Calculated properties

* In3Al3N4P2 in P1, Se on the P site (Se_P) (next to 4 Al), site fraction 1/4: DFT-PBEsol theoretical gap between filled and empty levels 0.000 eV
* AgFeI4 in I-4: DFT-PBEsol (remark: not the ground state) bulk modulus 9 GPa
* Rh4NiZn, (100) slab, around 13 Å in thickness, indices relative to the ordered structure's axes, outermost Ni exchanged for Co: DFT-HSE06 net magnetic moment 0.93 μB/atom
* 6H-Ba4Ta2O9 in P6_3/m, Bi on the Ba site (Bi_Ba) (site 3 of 3), site fraction 1/8: DFT-r2SCAN lattice constant a 6.088 Å, lattice constant c 16.56 Å, mean distance from the doped site to its 6 nearest neighbours 2.675 Å, change in volume per atom -0.167 %
* K2MnHgCl6 in P-1, (110) surface plane, d_slab = 7.2 Å: DFT-r2SCAN (remark: not the ground state) electron affinity 3.77 eV
* La2Pd6B in P-3m1, (0001) surface plane, d_slab = 10.6 Å: DFT-HSE06 (remark: doubtful: it includes the strain energy of another functional's geometry) surface energy 0.82 J/m2
* Ga6PAs5 in C2: PBEsol+D3(BJ) theoretical smallest direct gap 0.617 eV
* TiTaRu2Al4 in P4mm: vdW-DF density of states within about 0.4 eV of the Fermi level 0.631 states/eV per atom